DFT results

When low-temperature triclinic IrTe₂ (001) (8.5 Å thick film) is calculated with HISS, the density of states within about 0.2 eV of the Fermi level is 0.560 states/eV per atom.
We ran PET-OMat-S (machine-learned potential) on Ti₆TaCo₅ (#71) and found that its bulk modulus is 156 GPa.
When HfIrIn (#189) is calculated with DFT-PBEsol, the volume is 18.1 Å³/atom.
We ran DFT-PBEsol on indium-site tin (Sn_In) (site 2 of 3) in In₃Ga₂Al₃As₈ (#16) (on 1 of 6 sublattice sites) and found that its substitution energy is 0.89 eV.
We ran SCAN+rVV10 on Pb₃Sn₂Se₂Te₃ (#12) and found that its computed smallest direct gap is 0.298 eV.
We ran DFT-HSE06 on the (110) surface of ScTiIrNi (F-43m) (4.4 Å film) and found that its computed band gap is 0.00 eV.
We ran MACE-MPA-0 (machine-learned potential) on FeRh3Al2 (P4/mmm) and found that its volume is 13.6 Å³/atom.
When W₂MoSe₂Te₄ (#156) is calculated with PBEsol+DMFT, the largest lasting moment of a d shell in the paramagnet is 0.000 μB and the largest instantaneous moment of a d shell is 1.773 μB.